DFT results

| compound | space group | functional | result |
|---|---|---|---|
| HgMg2O3 | R-3m, #166 | HSE06 | theoretical minimum direct band gap 3.370 eV; directionally averaged hole effective mass (harmonic mean) 1.117 m_0 |
| HNaSe | R3m, #160 | HSE03 | theoretical minimum direct band gap 3.292 eV |